Simulation summary

Within transition-state theory on ωB97M-V//r2SCAN+rVV10, HfCl4 adsorbed on a full inhibitor layer of acetylacetone (enol) (bound by Hacac + OH* → C5H7O2* + H2O; 3.0 per nm²), less one molecule per cell, on hydroxylated m-ZrO₂(-111) with 4.5 bridging OH/nm² (A = 1.33 nm² per cell) (remark: not checked against measurements; the reference layer relaxed to a lower form; with estimated vibrations) is found to have a Arrhenius activation energy of molecular desorption (250 °C) of 2.17 eV, a log10 of the rate constant of molecular desorption in s⁻¹ (150 °C) of -8.6, a log10 of the rate constant of molecular desorption in s⁻¹ (250 °C) of -3.7 and a log10 of the rate constant of molecular desorption in s⁻¹ (350 °C) of -0.3.
Within B2GP-PLYP-D3(BJ)//ωB97X-D3(BJ), dissociative ionization of gaseous MoFCl₅ into MoFCl₄ + Cl⁺ + 2 e⁻ by electron impact (remark: not checked against measurements) is found to have a thermochemical threshold energy at 0 K of 14.52 eV.